crystal, space group, method, result
Ti2FeNiPt2Al2, P-4m2, r2SCAN meta-GGA, Ti 3d contribution to N(E_F) in states per eV per Ti atom 0.68; Fe 3d contribution to N(E_F) in states per eV per Fe atom 0.59; Ni 3d contribution to N(E_F) in states per eV per Ni atom 0.74; Pt 5d contribution to N(E_F) in states per eV per Pt atom 0.26; Al 3p contribution to N(E_F) in states per eV per Al atom 0.23
RhPt2Zn, P4/mmm, r2SCAN meta-GGA, Rh 4d contribution to N(E_F) in states per eV per Rh atom 0.92; Pt 5d contribution to N(E_F) in states per eV per Pt atom 0.59; Zn 3d contribution to N(E_F) in states per eV per Zn atom 0.021
B2 ZrRu, Pm-3m, r2SCAN meta-GGA, Zr 4d contribution to N(E_F) in states per eV per Zr atom 0.23; Ru 4d contribution to N(E_F) in states per eV per Ru atom 0.15
CaLaPd2Cu2, "P-3m1, trigonal", r2SCAN meta-GGA, Ca 3d contribution to N(E_F) in states per eV per Ca atom 0.21; La 5d contribution to N(E_F) in states per eV per La atom 0.49; La 4f contribution to N(E_F) in states per eV per La atom 0.053; Pd 4d contribution to N(E_F) in states per eV per Pd atom 0.10; Cu 3d contribution to N(E_F) in states per eV per Cu atom 0.083